Simulation summary

| crystal | case | method | remark | energy relative to AbA Ba stacking [meV per unit cell] | perpendicular distance between facing atomic planes of neighbouring layers [Å] | ΔV (top vacuum − bottom vacuum) [mV] |
|---|---|---|---|---|---|---|
| antiparallel bilayer of boron phosphide on WS2 with its upper layer shifted 5/6 of the cell's long diagonal from AbA Ac stacking | sites lettered from the bottom, anions in capitals, strained to a common lattice, AbA Ba is at 1/3 | r2SCAN+rVV10 | not checked against measurements | 5.83 | 3.607 | 111.2 |